- amorphous InGaZnO4 of low density (5.24 g/cm³), O atom (bonded to 2 In and 1 Ga; 2.76 Å from the defect) at an O vacancy (charge 0; the missing O was bonded to 1 In, 1 Ga and 1 Zn; nearest metals Zn at 1.7 Å, In at 1.7 Å, Ga at 2.8 Å, In at 3.1 Å and Ga at 3.3 Å): r²SCAN (remark: such values missed their lab check; a learned potential made the glass) ¹⁷O quadrupolar coupling constant C_Q 4.62 MHz, quadrupolar asymmetry parameter η_Q 0.78